1. interstitial O in amorphous In-Ga-Zn oxide (In:Ga:Zn = 1:1:2), at a site where it rests at charge 0 as a peroxide ion, with O bonded to Ga at 1.97 Å, Ga at 2.05 Å, and O bonded to Ga at 1.92 Å, Zn at 1.95 Å: HSE06 hybrid DFT (remark: a learned potential made the glass; not checked against measurements, and a related check on crystals missed; the RPA puts such levels lower in energy; one site in one model; includes a lasting rearrangement of the glass) transition level below conduction band (0/-2) 0.75 eV
2. an extra K atom in hydrogenated amorphous silicon carbide (SiC:H) with 42% H, charge +1, mean over cells' lowest sites: r2SCAN meta-GGA (remark: this method missed its lab check; the glass is a bond-switching model) distance from K to its nearest atom 2.43 Å
3. rutile TiO2 with 3 Ti replaced by Sn in a supercell of 8 formula units, one quasi-random cell, stress-free, space group C2, the ideal rutile cell's axes a ≤ b, single domain at 0 K and fixed strain: DFT (PBEsol) (remark: the same calculation in r2SCAN+rVV10 missed its lab check; functionals give different space groups; the cell is polar, so this may be a frozen ferroelectric's response; undoped rutile TiO2 comes out much too soft) permittivity between fields of ±1 MV/cm (along b) 51.3, polarization induced by 1 MV/cm (along b, in the stiffer sense) 4.38 μC/cm², energy density stored at 1 MV/cm (along b, in the stiffer sense) 2.19 J/cm³, polarization induced by 1 MV/cm (along b, in the softer sense) 4.52 μC/cm², energy density stored at 1 MV/cm (along b, in the softer sense) 2.29 J/cm³
4. Al3Ta (I4/mmm), native Al interstitial (Al_i), TiAl3 prototype, Pearson symbol tI8: RPBE (remark: not checked against measurements) effective formation energy (stoichiometric crystal at 300 °C) 3.93 eV